Computed values

r2SCAN+rVV10 run on amorphous Si0.84H0.08N0.08 (2.337 g/cm3) (remark: a learned potential made the glass; this method failed its lab check; its conductivities tend to be low) finished: Allen–Feldman thermal conductivity κAF at T = 600 K = 0.782 W/mK
r2SCAN+rVV10 run on amorphous Hf0.54Ta0.46O2.23 (remark: a learned potential made the glass; this method failed its lab check; its conductivities tend to be low) finished: Allen–Feldman thermal conductivity κAF at T = 600 K = 0.951 W/mK
r2SCAN+rVV10 run on a-TaTiGeOx (Ta:Ti:Ge = 46:38:16) (remark: a learned potential made the glass; this method failed its lab check; its conductivities tend to be low) finished: Allen–Feldman thermal conductivity κAF at T = 600 K = 0.903 W/mK
r2SCAN+rVV10 run on amorphous La38Ti33Zr29 oxide (remark: a learned potential made the glass; this method failed its lab check; its conductivities tend to be low) finished: Allen–Feldman thermal conductivity κAF at T = 600 K = 0.979 W/mK
r2SCAN+rVV10 run on amorphous As17Sb24Se51Te8 (remark: a learned potential made the glass; this method failed its lab check; its conductivities tend to be low) finished: Allen–Feldman thermal conductivity κAF at T = 600 K = 0.158 W/mK
r2SCAN+rVV10 run on amorphous Ge12Sb11Se5Te72 (remark: a learned potential made the glass; this method failed its lab check; its conductivities tend to be low) finished: Allen–Feldman thermal conductivity κAF at T = 100 K = 0.132 W/mK, Allen–Feldman thermal conductivity κAF at T = 150 K = 0.136 W/mK, Allen–Feldman thermal conductivity κAF at T = 200 K = 0.138 W/mK, Allen–Feldman thermal conductivity κAF at T = 250 K = 0.138 W/mK, Allen–Feldman thermal conductivity κAF at T = 400 K = 0.139 W/mK, Allen–Feldman thermal conductivity κAF at T = 500 K = 0.139 W/mK
r2SCAN+rVV10 run on amorphous Si35Ge29Se36 (remark: a learned potential made the glass; this method failed its lab check; its conductivities tend to be low) finished: Allen–Feldman thermal conductivity κAF at T = 600 K = 0.249 W/mK
r2SCAN+rVV10 run on amorphous Se73Si16Te11 (remark: a learned potential made the glass; this method failed its lab check; its conductivities tend to be low) finished: Allen–Feldman thermal conductivity κAF at T = 100 K = 0.120 W/mK, Allen–Feldman thermal conductivity κAF at T = 150 K = 0.125 W/mK, Allen–Feldman thermal conductivity κAF at T = 200 K = 0.128 W/mK, Allen–Feldman thermal conductivity κAF at T = 250 K = 0.129 W/mK, Allen–Feldman thermal conductivity κAF at T = 400 K = 0.131 W/mK, Allen–Feldman thermal conductivity κAF at T = 500 K = 0.131 W/mK
r2SCAN+rVV10 run on amorphous Si10Al7Te83 oxide (remark: a learned potential made the glass; this method failed its lab check; its conductivities tend to be low) finished: Allen–Feldman thermal conductivity κAF at T = 100 K = 0.307 W/mK, Allen–Feldman thermal conductivity κAF at T = 150 K = 0.394 W/mK, Allen–Feldman thermal conductivity κAF at T = 200 K = 0.454 W/mK, Allen–Feldman thermal conductivity κAF at T = 250 K = 0.497 W/mK, Allen–Feldman thermal conductivity κAF at T = 400 K = 0.566 W/mK, Allen–Feldman thermal conductivity κAF at T = 500 K = 0.589 W/mK
r2SCAN+rVV10 run on amorphous Al0.62La0.29Si0.09O1.545 (remark: a learned potential made the glass; this method failed its lab check; its conductivities tend to be low) finished: Allen–Feldman thermal conductivity κAF at T = 100 K = 0.412 W/mK, Allen–Feldman thermal conductivity κAF at T = 150 K = 0.595 W/mK, Allen–Feldman thermal conductivity κAF at T = 200 K = 0.729 W/mK, Allen–Feldman thermal conductivity κAF at T = 250 K = 0.824 W/mK, Allen–Feldman thermal conductivity κAF at T = 400 K = 0.982 W/mK, Allen–Feldman thermal conductivity κAF at T = 500 K = 1.03 W/mK
r2SCAN+rVV10 run on amorphous Se59Si41 (remark: a learned potential made the glass; this method failed its lab check; its conductivities tend to be low) finished: Allen–Feldman thermal conductivity κAF at T = 100 K = 0.141 W/mK, Allen–Feldman thermal conductivity κAF at T = 150 K = 0.159 W/mK, Allen–Feldman thermal conductivity κAF at T = 200 K = 0.171 W/mK, Allen–Feldman thermal conductivity κAF at T = 250 K = 0.177 W/mK, Allen–Feldman thermal conductivity κAF at T = 400 K = 0.187 W/mK, Allen–Feldman thermal conductivity κAF at T = 500 K = 0.190 W/mK
r2SCAN+rVV10 run on amorphous Ta0.64La0.36O2.14 (remark: a learned potential made the glass; this method failed its lab check; its conductivities tend to be low) finished: Allen–Feldman thermal conductivity κAF at T = 600 K = 0.750 W/mK
r2SCAN+rVV10 run on amorphous Zr0.58La0.42O1.79 (remark: a learned potential made the glass; this method failed its lab check; its conductivities tend to be low) finished: Allen–Feldman thermal conductivity κAF at T = 600 K = 0.940 W/mK
r2SCAN+rVV10 run on amorphous Ag5As21In17Se57 (remark: a learned potential made the glass; this method failed its lab check; its conductivities tend to be low) finished: Allen–Feldman thermal conductivity κAF at T = 600 K = 0.182 W/mK
r2SCAN+rVV10 run on amorphous Ge25Sb40Te35 (remark: a learned potential made the glass; this method failed its lab check; its conductivities tend to be low) finished: Allen–Feldman thermal conductivity κAF at T = 100 K = 0.145 W/mK, Allen–Feldman thermal conductivity κAF at T = 150 K = 0.151 W/mK, Allen–Feldman thermal conductivity κAF at T = 200 K = 0.153 W/mK, Allen–Feldman thermal conductivity κAF at T = 250 K = 0.154 W/mK, Allen–Feldman thermal conductivity κAF at T = 400 K = 0.155 W/mK, Allen–Feldman thermal conductivity κAF at T = 500 K = 0.155 W/mK
r2SCAN+rVV10 run on amorphous Hf0.89Ta0.11O2.055 (remark: a learned potential made the glass; this method failed its lab check; its conductivities tend to be low) finished: Allen–Feldman thermal conductivity κAF at T = 600 K = 1.00 W/mK
r2SCAN+rVV10 run on amorphous Si79Ca21 oxynitride with 18% N (remark: a learned potential made the glass; this method failed its lab check; its conductivities tend to be low) finished: Allen–Feldman thermal conductivity κAF at T = 600 K = 1.03 W/mK
r2SCAN+rVV10 run on amorphous Sb33Ge32Te35 (remark: a learned potential made the glass; this method failed its lab check; its conductivities tend to be low) finished: Allen–Feldman thermal conductivity κAF at T = 100 K = 0.149 W/mK, Allen–Feldman thermal conductivity κAF at T = 150 K = 0.155 W/mK, Allen–Feldman thermal conductivity κAF at T = 200 K = 0.158 W/mK, Allen–Feldman thermal conductivity κAF at T = 250 K = 0.159 W/mK, Allen–Feldman thermal conductivity κAF at T = 400 K = 0.160 W/mK, Allen–Feldman thermal conductivity κAF at T = 500 K = 0.160 W/mK
r2SCAN+rVV10 run on amorphous Si24Ge16S44Se16 (remark: a learned potential made the glass; this method failed its lab check; its conductivities tend to be low) finished: Allen–Feldman thermal conductivity κAF at T = 100 K = 0.159 W/mK, Allen–Feldman thermal conductivity κAF at T = 150 K = 0.177 W/mK, Allen–Feldman thermal conductivity κAF at T = 200 K = 0.187 W/mK, Allen–Feldman thermal conductivity κAF at T = 250 K = 0.194 W/mK, Allen–Feldman thermal conductivity κAF at T = 400 K = 0.203 W/mK, Allen–Feldman thermal conductivity κAF at T = 500 K = 0.205 W/mK
r2SCAN+rVV10 run on amorphous Si0.37Sr0.37Al0.26O1.5 (remark: a learned potential made the glass; this method failed its lab check; its conductivities tend to be low) finished: Allen–Feldman thermal conductivity κAF at T = 100 K = 0.373 W/mK, Allen–Feldman thermal conductivity κAF at T = 150 K = 0.487 W/mK, Allen–Feldman thermal conductivity κAF at T = 200 K = 0.564 W/mK, Allen–Feldman thermal conductivity κAF at T = 250 K = 0.618 W/mK, Allen–Feldman thermal conductivity κAF at T = 400 K = 0.711 W/mK, Allen–Feldman thermal conductivity κAF at T = 500 K = 0.743 W/mK
r2SCAN+rVV10 run on amorphous As19Ge31Se50 (remark: a learned potential made the glass; this method failed its lab check; its conductivities tend to be low) finished: Allen–Feldman thermal conductivity κAF at T = 600 K = 0.175 W/mK
r2SCAN+rVV10 run on amorphous Ge26Se56Te18 (remark: a learned potential made the glass; this method failed its lab check; its conductivities tend to be low) finished: Allen–Feldman thermal conductivity κAF at T = 600 K = 0.130 W/mK
r2SCAN+rVV10 run on amorphous Al0.47Si0.21Hf0.19Ti0.13O1.765 (remark: a learned potential made the glass; this method failed its lab check; its conductivities tend to be low) finished: Allen–Feldman thermal conductivity κAF at T = 600 K = 1.15 W/mK
r2SCAN+rVV10 run on amorphous Hf59La32Sr9 oxynitride with 30% N (remark: a learned potential made the glass; this method failed its lab check; its conductivities tend to be low) finished: Allen–Feldman thermal conductivity κAF at T = 600 K = 0.813 W/mK
r2SCAN+rVV10 run on amorphous Si0.59C0.05N0.36 (2.618 g/cm3) (remark: a learned potential made the glass; this method failed its lab check; its conductivities tend to be low) finished: Allen–Feldman thermal conductivity κAF at T = 600 K = 1.12 W/mK
r2SCAN+rVV10 run on amorphous La0.76Ba0.18Hf0.06O1.44 (remark: a learned potential made the glass; this method failed its lab check; its conductivities tend to be low) finished: Allen–Feldman thermal conductivity κAF at T = 100 K = 0.427 W/mK, Allen–Feldman thermal conductivity κAF at T = 150 K = 0.541 W/mK, Allen–Feldman thermal conductivity κAF at T = 200 K = 0.610 W/mK, Allen–Feldman thermal conductivity κAF at T = 250 K = 0.653 W/mK, Allen–Feldman thermal conductivity κAF at T = 400 K = 0.711 W/mK, Allen–Feldman thermal conductivity κAF at T = 500 K = 0.727 W/mK
r2SCAN+rVV10 run on amorphous Hf81Si10Zr9 oxide (remark: a learned potential made the glass; this method failed its lab check; its conductivities tend to be low) finished: Allen–Feldman thermal conductivity κAF at T = 600 K = 0.974 W/mK
r2SCAN+rVV10 run on amorphous Sb14Sn10Te76 (remark: a learned potential made the glass; this method failed its lab check; its conductivities tend to be low) finished: Allen–Feldman thermal conductivity κAF at T = 600 K = 0.160 W/mK
r2SCAN+rVV10 run on amorphous Al0.73Mg0.27O1.365 (remark: a learned potential made the glass; this method failed its lab check; its conductivities tend to be low) finished: Allen–Feldman thermal conductivity κAF at T = 100 K = 0.591 W/mK, Allen–Feldman thermal conductivity κAF at T = 150 K = 0.924 W/mK, Allen–Feldman thermal conductivity κAF at T = 200 K = 1.17 W/mK, Allen–Feldman thermal conductivity κAF at T = 250 K = 1.35 W/mK, Allen–Feldman thermal conductivity κAF at T = 400 K = 1.63 W/mK, Allen–Feldman thermal conductivity κAF at T = 500 K = 1.73 W/mK
r2SCAN+rVV10 run on amorphous Si0.62P0.2Zn0.18O1.92 (remark: a learned potential made the glass; this method failed its lab check; its conductivities tend to be low) finished: Allen–Feldman thermal conductivity κAF at T = 600 K = 0.901 W/mK
r2SCAN+rVV10 run on amorphous Ta80Hf20 oxide (remark: a learned potential made the glass; this method failed its lab check; its conductivities tend to be low) finished: Allen–Feldman thermal conductivity κAF at T = 100 K = 0.354 W/mK, Allen–Feldman thermal conductivity κAF at T = 150 K = 0.473 W/mK, Allen–Feldman thermal conductivity κAF at T = 200 K = 0.560 W/mK, Allen–Feldman thermal conductivity κAF at T = 250 K = 0.624 W/mK, Allen–Feldman thermal conductivity κAF at T = 400 K = 0.734 W/mK, Allen–Feldman thermal conductivity κAF at T = 500 K = 0.771 W/mK
r2SCAN+rVV10 run on amorphous Sn58In42 oxide (remark: a learned potential made the glass; this method failed its lab check; its conductivities tend to be low) finished: Allen–Feldman thermal conductivity κAF at T = 600 K = 0.889 W/mK